Computed values

Q: What does BEEF-vdW give for Mg2Pb2SSe3 (space group No. 99)?
A: The formation energy is -0.9 eV atom⁻¹.

Task: estimate the MACE-MPA-0 (machine-learned potential) result for GePb2S4 (space group No. 11).
Answer: formation energy -0.5 eV atom⁻¹

Q: What does GGA-PBEsol give for Pb3P4 (space group P-43m)?
A: The formation energy is 0.4 eV atom⁻¹.

Q: What does DFT-LDA give for Sn4S4Se3Te (space group P3m1)?
A: The formation energy is -0.4 eV atom⁻¹.

Task: estimate the HSE06 hybrid DFT result for CoGePtSi (space group No. 99) (remark: doubtful: a missing or small moment may come from starting with too little spin, or none).
Answer: formation energy -0.2 eV atom⁻¹

Q: What does r2SCAN meta-GGA give for GdS4Ta (space group No. 15)?
A: The formation energy is -1.6 eV atom⁻¹.

Task: estimate the PET-OMAD-S (machine-learned potential) result for CGaRe2 (space group No. 187).
Answer: formation energy 0.1 eV atom⁻¹

Q: What does PET-OMat-S (machine-learned potential) give for H5InK2 (space group No. 123)?
A: The formation energy is -0.1 eV atom⁻¹.

Q: What does DFT-LDA give for AgMn3Ti8 (space group No. 123)?
A: The formation energy is -0.2 eV atom⁻¹.

Task: estimate the MACE-MPA-0 (machine-learned potential) result for Hg3ZnS2Se2 (space group P3m1).
Answer: formation energy -0.3 eV atom⁻¹

Q: What does SevenNet-0 (machine-learned potential) give for SrTa2Sb2O11 (space group Cm)?
A: The formation energy is -2.2 eV atom⁻¹.

Task: estimate the DFT-LDA result for Pt3Ti (space group No. 59) (remark: doubtful: it includes the strain energy of another functional's geometry).
Answer: formation energy -0.9 eV atom⁻¹

Task: estimate the GGA-PBEsol result for FeGaO4 (space group P21/c) (remark: not the ground state).
Answer: formation energy -1.4 eV atom⁻¹

Task: estimate the GGA-PBEsol result for BiPt16Sb (space group No. 12).
Answer: formation energy 0.0 eV atom⁻¹

Task: estimate the N12 result for BaMgPb (space group No. 129).
Answer: formation energy -0.4 eV atom⁻¹

Task: estimate the GGA-PBEsol result for Ge3Ni2Pt2Si (space group No. 6).
Answer: formation energy -0.5 eV atom⁻¹

Task: estimate the AM05 result for La2SbSe (space group No. 74) (remark: doubtful: it includes the strain energy of another functional's geometry).
Answer: formation energy -1.6 eV atom⁻¹

Q: What does r2SCAN meta-GGA give for Ti3Rh6SnPb2 (space group Immm)?
A: The formation energy is -0.6 eV atom⁻¹.

Task: estimate the MS-B86bl result for CdSeTeZn (space group No. 123) (remark: doubtful: it includes the strain energy of another functional's geometry).
Answer: formation energy -0.2 eV atom⁻¹

Task: estimate the DFT-LDA result for Au2BGaSe4 (space group No. 40) (remark: doubtful: it includes the strain energy of another functional's geometry).
Answer: formation energy 0.0 eV atom⁻¹

Task: estimate the optB88-vdW result for AuGaSeTe (space group R3m) (remark: doubtful: it includes the strain energy of another functional's geometry).
Answer: formation energy -0.1 eV atom⁻¹

Q: What does GGA-PBEsol give for CdSb2Sr2 (space group No. 36)?
A: The formation energy is -0.9 eV atom⁻¹.

Q: What does GGA-PBEsol give for SrCu4Sn (space group F-43m)?
A: The formation energy is -0.1 eV atom⁻¹.

Q: What does rev-vdW-DF2 give for ClCuI (space group No. 11)?
A: The formation energy is -0.5 eV atom⁻¹.

Q: What does SevenNet-0 (machine-learned potential) give for Ge3O8Sr5 (space group No. 107)?
A: The formation energy is -2.1 eV atom⁻¹.

Q: What does WC give for BaCa2CdSi2O8 (space group P-3m1) (remark: doubtful: it includes the strain energy of another functional's geometry)?
A: The formation energy is -2.7 eV atom⁻¹.

Task: estimate the GGA-PBEsol result for NiRu2Si2Sn (space group No. 123).
Answer: formation energy -0.4 eV atom⁻¹

Q: What does GGA-PBEsol give for Mn3S2Se (space group No. 186)?
A: The formation energy is -0.3 eV atom⁻¹.

Task: estimate the BEEF-vdW result for TaV3Ir2Co4 (space group Cmmm) (remark: doubtful: it includes the strain energy of another functional's geometry).
Answer: formation energy -0.2 eV atom⁻¹

Q: What does r2SCAN meta-GGA give for As2CsHg4Rb (space group No. 25) (remark: doubtful: it includes the strain energy of another functional's geometry)?
A: The formation energy is -0.2 eV atom⁻¹.

Task: estimate the GGA-PBEsol result for BaLiSScSe2 (space group No. 63).
Answer: formation energy -1.8 eV atom⁻¹

Task: estimate the PET-OMat-S (machine-learned potential) result for LiMgPdSn (space group P-42m).
Answer: formation energy -0.5 eV atom⁻¹